Simulation summary

Task: estimate the PBE0-D3(BJ)//ωB97X-D3(BJ) result for the unimolecular decomposition of SbH₂(NH₂)(g) to SbH(NH₂)(g) and H(g) (remark: not checked against measurements).
Answer: bond cleavage energy at 0 K 2.59 eV

Q: What does CCSD(T)//ωB97X-D3(BJ) give for the dissociation of gaseous Te(SiH₃)Cl into TeCl and SiH₃ (remark: not checked against measurements)?
A: The bond cleavage energy at 0 K is 2.48 eV.

Task: estimate the PBE0-D3(BJ)//ωB97X-D3(BJ) result for the gas-phase dissociation nacnac → CH3NC(CH3)CHCCH3 + NMe (parent molecule: the neutral radical of the N,N'-dimethyl-2,4-pentanediiminato ligand) (remark: not checked against measurements).
Answer: bond cleavage energy at 0 K 4.09 eV

Task: estimate the ωB97M-V//ωB97X-D3(BJ) result for the gas-phase dissociation ClOF → ClO + F (remark: not checked against measurements).
Answer: bond cleavage energy at 0 K 1.53 eV

Task: estimate the PBE0-D3(BJ)//ωB97X-D3(BJ) result for the dissociation of gaseous RuF(CO) into RuF and CO (remark: not checked against measurements).
Answer: bond cleavage energy at 0 K 2.18 eV

Task: estimate the r²SCAN-D4//ωB97X-D3(BJ) result for the unimolecular decomposition of MoCl₆(g) to MoCl₅(g) and Cl(g) (remark: not checked against measurements).
Answer: bond cleavage energy at 0 K 1.71 eV

Task: estimate the B2GP-PLYP-D3(BJ)//ωB97X-D3(BJ) result for the gas-phase dissociation ZnMe2(SMe2) → ZnMe(SMe2) + CH3 (remark: not checked against measurements).
Answer: bond cleavage energy at 0 K 3.10 eV

Q: What does CCSD(T)//ωB97X-D3(BJ) give for the unimolecular decomposition of CClBr₃(g) to CClBr₂(g) and Br(g) (remark: not checked against measurements)?
A: The bond cleavage energy at 0 K is 2.26 eV.

Task: estimate the PBE0-D3(BJ)//ωB97X-D3(BJ) result for the gas-phase dissociation BMe(OMe)2 → B(OMe)2 + CH3 (remark: not checked against measurements).
Answer: bond cleavage energy at 0 K 4.37 eV

Task: estimate the B2GP-PLYP-D3(BJ)//ωB97X-D3(BJ) result for the gas-phase dissociation InMe2(OH) → InMe(OH) + CH3 (remark: not checked against measurements).
Answer: bond cleavage energy at 0 K 2.56 eV

Q: What does CCSD(T)//ωB97X-D3(BJ) give for the gas-phase dissociation Si(NMe2)2 → Si(NMe2) + NMe2 (remark: not checked against measurements)?
A: The bond cleavage energy at 0 K is 3.59 eV.

Task: estimate the CCSD(T)//ωB97X-D3(BJ) result for the gas-phase dissociation SnH(SiH3) → Sn(SiH3) + H (remark: not checked against measurements).
Answer: bond cleavage energy at 0 K 2.56 eV

Q: What does CCSD(T)//ωB97X-D3(BJ) give for the gas-phase dissociation SiEt2Cl → SiEtCl + C2H5 (remark: not checked against measurements)?
A: The bond cleavage energy at 0 K is 2.22 eV.

Q: What does B2GP-PLYP-D3(BJ)//ωB97X-D3(BJ) give for the gas-phase dissociation Bi(NMe2)2 → Bi(NMe2) + NMe2 (remark: not checked against measurements; a ground state's spin is unsure)?
A: The bond cleavage energy at 0 K is 1.47 eV.

Q: What does PBE0-D3(BJ)//ωB97X-D3(BJ) give for the unimolecular decomposition of RhFCl₂(g) to RhCl₂(g) and F(g) (remark: not checked against measurements)?
A: The bond cleavage energy at 0 K is 2.85 eV.

Task: estimate the PBE0-D3(BJ)//ωB97X-D3(BJ) result for the gas-phase dissociation Ga(OEt) → Ga + OEt (remark: not checked against measurements; a structure keeps a stray imaginary mode).
Answer: bond cleavage energy at 0 K 3.87 eV

Q: What does PBE0-D3(BJ)//ωB97X-D3(BJ) give for the dissociation of gaseous AuCl(CO) into AuCl and CO (remark: not checked against measurements)?
A: The bond cleavage energy at 0 K is 2.46 eV.

Q: What does ωB97M-V//ωB97X-D3(BJ) give for the gas-phase dissociation SeMe(CF3) → SeMe + CF3 (remark: not checked against measurements)?
A: The bond cleavage energy at 0 K is 2.78 eV.

Q: What does r²SCAN-D4//ωB97X-D3(BJ) give for the gas-phase dissociation BCpCl2 → BCl2 + Cp (remark: not checked against measurements)?
A: The bond cleavage energy at 0 K is 3.31 eV.

Task: estimate the CCSD(T)//ωB97X-D3(BJ) result for the unimolecular decomposition of AlCl(OH)(g) to Al(OH)(g) and Cl(g) (remark: not checked against measurements).
Answer: bond cleavage energy at 0 K 2.95 eV

Q: What does PBE0-D3(BJ)//ωB97X-D3(BJ) give for the gas-phase dissociation EtPO3H2 → CH3CH2PO2OH + H (parent molecule: ethylphosphonic acid) (remark: not checked against measurements)?
A: The bond cleavage energy at 0 K is 4.59 eV.

Q: What does B2GP-PLYP-D3(BJ)//ωB97X-D3(BJ) give for the unimolecular decomposition of O₂CH(g) to CO₂(g) and H(g) (parent molecule: the neutral radical of the formato ligand) (remark: not checked against measurements)?
A: The bond cleavage energy at 0 K is -0.77 eV.

Q: What does B2GP-PLYP-D3(BJ)//ωB97X-D3(BJ) give for the gas-phase dissociation PGMEA → CH3OCH2CH(O)CH3 + CH3CO (parent molecule: 1-methoxy-2-propyl acetate) (remark: not checked against measurements)?
A: The bond cleavage energy at 0 K is 4.22 eV.

Task: estimate the ωB97M-V//ωB97X-D3(BJ) result for the unimolecular decomposition of NHF(g) to NF(g) and H(g) (remark: not checked against measurements).
Answer: bond cleavage energy at 0 K 3.18 eV

Q: What does CCSD(T)//ωB97X-D3(BJ) give for the dissociation of gaseous Ru(CO)₃ into Ru(CO)₂ and CO (remark: not checked against measurements)?
A: The bond cleavage energy at 0 K is 1.57 eV.

Task: estimate the CCSD(T)//ωB97X-D3(BJ) result for the gas-phase dissociation BeMe2 → BeMe + CH3 (remark: not checked against measurements).
Answer: bond cleavage energy at 0 K 4.00 eV

Task: estimate the B2GP-PLYP-D3(BJ)//ωB97X-D3(BJ) result for the unimolecular decomposition of IrOF₂(g) to IrF₂(g) and O(g) (remark: not checked against measurements; includes a large, rough spin-orbit shift).
Answer: bond cleavage energy at 0 K 4.42 eV

Task: estimate the PBE0-D3(BJ)//ωB97X-D3(BJ) result for the unimolecular decomposition of IrO₂(OH)₂(g) to IrO(OH)₂(g) and O(g) (remark: not checked against measurements).
Answer: bond cleavage energy at 0 K 3.14 eV

Task: estimate the r²SCAN-D4//ωB97X-D3(BJ) result for the gas-phase dissociation AlMe2(NMe3) → AlMe(NMe3) + CH3 (remark: not checked against measurements).
Answer: bond cleavage energy at 0 K 2.42 eV

Task: estimate the PBE0-D3(BJ)//ωB97X-D3(BJ) result for the gas-phase dissociation CrOF → CrF + O (remark: not checked against measurements).
Answer: bond cleavage energy at 0 K 4.80 eV

Task: estimate the B2GP-PLYP-D3(BJ)//ωB97X-D3(BJ) result for the gas-phase dissociation RhBr3 → RhBr2 + Br (remark: not checked against measurements; a ground state's spin is unsure).
Answer: bond cleavage energy at 0 K 2.15 eV

Task: estimate the PBE0-D3(BJ)//ωB97X-D3(BJ) result for the gas-phase dissociation SnPhCl3 → SnPhCl2 + Cl (remark: not checked against measurements).
Answer: bond cleavage energy at 0 K 3.69 eV